Sn3Ge7Si2 [Cm, monoclinic], Al_{Ge} center (site 3 of 7), site fraction 1/21 by optB88-vdW (remark: doubtful: it includes the strain energy of another functional's geometry) => substitution energy -0.09 eV
magnesium cadmium selenide MgCdSe2 [P-4m2, tetragonal], As_{Se} center, site fraction 1/16 by r²SCAN => substitution energy 2.68 eV